MoNbS4, freestanding sheet by DFT-PBE -> E_vac − E_VBM 5.92 eV
Ruddlesden-Popper HfSr2O4 in I4/mmm, (100) biaxial strain, ε = +0.8% by MACE-MPA-0 (machine-learned potential) -> atomic volume 15.7 Å^3/atom